DFT results

## SiGe (space group P3m1), (11-20) surface, 5.9 Å film, hydrogen-capped
PBEsol results
distance between the film's outermost nuclei other than H: 3.982 Å
shortest distance between two atoms other than H: 2.349 Å

## R8 Ge (space group R-3), (11-20) surface, 6.2 Å film, hydrogen-capped
PBEsol results
distance between the film's outermost nuclei other than H: 4.901 Å
shortest distance between two atoms other than H: 2.424 Å

## monoclinic ordered Ge₀.₂₅Si₀.₇₅ (space group P2/m), (001)-oriented surface, slab thickness 6.8 Å, H-passivated
PBE results
distance between the film's outermost nuclei other than H: 4.427 Å
shortest distance between two atoms other than H: 2.355 Å

## alpha-Sn (space group Fd-3m), (110) surface, 4.7 Å film, hydrogen-capped
PBE results
distance between the film's outermost nuclei other than H: 2.234 Å
shortest distance between two atoms other than H: 2.829 Å

## Si-I, (111)-oriented surface, slab thickness 6.3 Å, H-passivated
PBE results
distance between the film's outermost nuclei other than H: 3.883 Å
shortest distance between two atoms other than H: 2.359 Å